Calculated properties

r²SCAN-D4//ωB97X-D3(BJ) predicts that gaseous PtOBr2 (name: dibromooxoplatinum) (remark: the singlet is spin-contaminated, so the true gap may differ much; a ground state's spin is unsure) has a singlet–triplet splitting ΔEST (singlet minus triplet, no ZPE) of 0.09 eV.

ωB97M-V//ωB97X-D3(BJ) gives the gas-phase ion-pair formation e⁻ + SnMe3(NH2) → SnMe2(NH2)⁺ + CH3⁻ + e⁻ (remark: not checked against measurements) a minimum energy thermochemically required for the reaction at 0 K of 9.00 eV.

CCSD(T) with measured sublimation enthalpies predicts that the reaction Pt(CH2CHCH2)2(g) + H2(g) → Pt(s) + 2 CH3CHCH2(g) has a reaction enthalpy at 298 K of -1.95 eV.

rev-vdW-DF2 predicts that adsorbed HI on the Ru/Si-terminated (110) surface of CsCl-type RuSi (remark: this method missed its lab check on binding energies) has an adsorption free energy in the harmonic approximation at 200 °C and 10 Pa of 0.51 eV, an adsorption free energy in the harmonic approximation at 300 °C and 10 Pa of 0.72 eV and an adsorption free energy in the harmonic approximation at 400 °C and 10 Pa of 0.93 eV.